Computed values

According to r2SCAN, the (101̄0) NaICl₂ surface in P6₃/mmc (film thickness 15.2 Å) has a surface energy of 0.10 J/m2.
At the mBEEF level, the (010) AgInTiS₃ surface in Cmcm (film thickness 15.1 Å) (remark: doubtful: it includes the strain energy of another functional's geometry) shows a surface energy of 0.40 J/m2.
According to MACE-MPA-0 (machine-learned potential), the (001) MnNi₂ surface in I4₁/amd (film thickness 10.8 Å) has a surface energy of 2.01 J/m2.
At the HSE12s level, the (101̄0) Zr₃Pt₂AuAl₃ surface in P6̄2m (film thickness 5.9 Å) (remark: doubtful: it includes the strain energy of another functional's geometry) shows a surface energy of 2.19 J/m2.